Within PBEsol + harmonic transition-state theory on rescaled r2SCAN geometries and vibrations, O migration by the interstitial mechanism in TiC (Fm-3m) (at rest O takes a site of C and pushes that atom out, under 1 bar each of H2O and H2, as if the solution stayed dilute and no compound formed) (remark: not checked against measurements; a lower path may have been missed) is found to have a log10 of the permeability in atoms/(m s) (100 °C) of -53.8, a log10 of the permeability in atoms/(m s) (400 °C) of -20.9 and a log10 of the permeability in atoms/(m s) (800 °C) of -5.6.
Within HSE06 on r2SCAN geometries, an extra Ca atom in amorphous Zn2SiO4 (mean over cells' lowest sites) (remark: not checked against measurements; a learned potential made the glass; charge or spin leaves the guest in some cells; a charge between them is left out, as it didn't stay on the guest) is found to have a transition level above valence band (+2/0) of 3.63 eV.
4-layer MoS2 with AbA BcB CbC BcB stacking (stacking order: bottom → top, anions: uppercase) was studied in rev-vdW-DF2 (remark: not checked against measurements; this method probably binds layers somewhat too strongly), where its interlayer binding energy (per interface) equals 22.73 meV/Å².
cubic ZrC (Fm-3m) (sheared along [11-2] on (111), cell otherwise free to relax) was studied in r2SCAN meta-GGA (remark: past the first instability in r2SCAN), where its strain energy (at 38.5% shear strain) equals 919.8 meV/atom, its strain energy (at 42% shear strain) equals 1058.8 meV/atom, its strain energy (at 45.5% shear strain) equals 1201.2 meV/atom, its strain energy (at 49% shear strain) equals 1341.6 meV/atom and its strain energy (at 52.5% shear strain) equals 1483.2 meV/atom.
the first transition state in the aqueous cleavage of the Si-N bond of Si(OPO(OH)2)(OH)2-NHSiH3 (a cluster model of nitride in phosphoric acid) by OH⁻ with N(CH3)4⁺ (3 further explicit waters, etchant at 1 mol/L, its parts already together, associative path; at this point: Si-O forms and H transfer) was studied in B3LYP-D4/C-PCM, where its Si-N distance (bond to the leaving group) equals 1.853 Å, its magnitude of the imaginary frequency equals 118 cm-1, its Si-O distance (forming bond) equals 2.418 Å and its angle between the forming bond and the bond to the leaving group equals 177 degrees.
Within LAK ΔSCF on r2SCAN geometries, an O atom (neighbours Ga at 1.93 Å (which has 5 O), In at 2.13 Å (5 O), In at 2.14 Å (5 O); 2.8 Å from the defect) at an O vacancy (charge 0; the missing O was bonded to 2 In and 1 Ga; nearest metals Ga at 1.7 Å, In at 1.9 Å, In at 2.4 Å, In at 3.0 Å and Ga at 3.1 Å) in amorphous In-Ga-O with In:Ga = 2:1 (remark: not checked against measurements; a learned potential made the glass) is found to have a core-level O 1s binding-energy shift (relative to its element's mean in the defect-free film) of -0.27 eV.
Within r2SCAN ΔSCF on r2SCAN+rVV10 geometries, an O atom (in C2H3O2; bonded to C, and to 2 Y of the surface) of reacted acetic acid (split into C2H3O2 (on Y) and H (on O)) on fluorinated bixbyite-type Y2O3(111) with 3.1 F atoms/nm² in bridge sites (adsorption density 0.52 nm⁻²) (remark: not checked against measurements; other products may be lower) is found to have a core-level O 1s binding-energy shift (relative to O bonded to C in gaseous AcOH) of -1.54 eV, an initial-state part of the O 1s shift (relative to O bonded to C in gaseous AcOH) of 0.21 eV and a final-state (screening) part of the O 1s shift (relative to O bonded to C in gaseous AcOH) of -1.75 eV.
Within HSE06 on r2SCAN geometries, an O atom (bonded to 2 Ga and 1 Zn; 3.28 Å from the defect) at an O vacancy (charge +2; the missing O was bonded to 2 Ga and 1 Zn; nearest metals Zn at 2.0 Å, Ga at 2.4 Å, Ga at 3.0 Å, Zn at 3.5 Å and In at 3.6 Å) in amorphous oxide with a metal composition of In:Ga:Zn = 1:4:1 (remark: such values missed their lab check; a learned potential made the glass) is found to have a quadrupole coupling C_Q of ¹⁷O of 6.47 MHz.
C on Al's site next to C on Al's site in alpha-Al2O3 (R-3c) (charge +4, Ci symmetry, local vibrational mode: the 3rd highest of 6, shared by the defect's C and C) was studied in PBEsol at r2SCAN's lattice (remark: its lab check passed, but had no case like this), where its harmonic wavenumber equals 1311 cm-1.
the reaction Mo(cyclo[CCHCHCHCH])* → Mo* + cyclo[CCHCHCHCH]* on Mo/N-terminated β-Mo2N(001) was studied in r2SCAN+rVV10//rev-vdW-DF2 (remark: this method puts whole depositions too far uphill), where its reaction energy (each species adsorbed separately) equals 0.79 eV.
Interstitial B (B_i) in GaAs (-1 charge state, excluding phonon scattering by free carriers) was studied in r2SCAN + T-matrix and Boltzmann transport (remark: this method missed its lab check on dopants that give free carriers; the defect's scattering is probably a little low), where its lattice thermal conductivity at 300 K (1e17 defects/cm³) equals 42.4 W/(m K), its lattice thermal conductivity at 300 K (1e18 defects/cm³) equals 41.1 W/(m K), its lattice thermal conductivity at 300 K (1e19 defects/cm³) equals 32.6 W/(m K), its lattice thermal conductivity at 300 K (1e20 defects/cm³) equals 15.5 W/(m K) and its lattice thermal conductivity at 300 K (1e21 defects/cm³) equals 5.65 W/(m K).
Within LAK ΔSCF on r2SCAN geometries, a Zn atom (with a share of the trapped electrons; neighbours O at 1.94 and 1.97 Å; nearest metal Ga at 2.49 Å; 1.16 Å from the defect) at an O vacancy with one H 3.6 Å away (charge -1; as H on metal; the missing O was bonded to 1 Ga and 3 Zn; the metals nearest to the vacant site are Zn at 1.2 Å, Ga at 1.6 Å, Zn at 2.4 Å, Ga at 3.0 Å and Ga at 3.5 Å) in amorphous In-Ga-Zn oxide (In:Ga:Zn = 1:3:2) (remark: not checked against measurements; a learned potential made the glass; metals trap two of the electrons, and in HSE06 such forms are almost never as stable as charge +1; without the cell's charged background, about 0.2 eV higher per unit of positive charge) is found to have a core-level Zn 2p binding-energy shift (relative to its element's mean in the defect-free film) of 0.27 eV.
Within transition-state theory on rev-vdW-DF2//r2SCAN+rVV10, the reaction Si-H* + SiH3(NiPr2) → Si-SiH3* + HNiPr2 (ligand exchange on a hydrogen-ended surface) on Si(110), with one H on each top Si atom (1.25 nm² cell) (remark: not checked against measurements) is found to have a log10 of the rate constant of crossing the barrier in s⁻¹ (from the adsorbed state, 100 °C) of -3.6, a log10 of the rate constant of crossing the barrier in s⁻¹ (from the adsorbed state, 200 °C) of -0.3, a log10 of the rate constant of crossing the barrier in s⁻¹ (from the adsorbed state, 300 °C) of 1.8 and a log10 of the rate constant of crossing the barrier in s⁻¹ (from the adsorbed state, 400 °C) of 3.3.
Within r2SCAN ΔSCF, a Mg–Si defect pair (Mg_Zr–Si_Zr) in m-ZrO2 (charge -2, atom: Mg with 7 O at 2.01 to 2.43 Å and 1 Si at 2.87 Å, part of the defect) (remark: such values missed their lab check, which had only other elements; the frozen core may make Mg's shifts 10 to 20% too large) is found to have a core-level Mg 2p binding-energy shift (relative to Mg on Zr's site at charge -2) of 0.04 eV, an initial-state part of the Mg 2p shift (relative to Mg on Zr's site at charge -2) of 0.05 eV and a final-state (screening) part of the Mg 2p shift (relative to Mg on Zr's site at charge -2) of -0.01 eV.
Within DD-PBE0, H interstitial in amorphous In-Ga-O (In:Ga = 1:5) (180-atom supercell, sample 3) (remark: a learned potential made the glass; the activation energy is too high, to judge by measurements) is found to have a long-range migration barrier from the deepest site (charge +1) of 1.62 eV.
Within r2SCAN meta-GGA, hcp Ru (10-12)[1-210] symmetric tilt grain boundary containing V (solute on the roomiest Ru site, 0.69 nm² of boundary per solute atom) (remark: this method missed its lab check) is found to have a segregation energy from a substitutional site in bulk Ru (negative if bound) of -0.05 eV.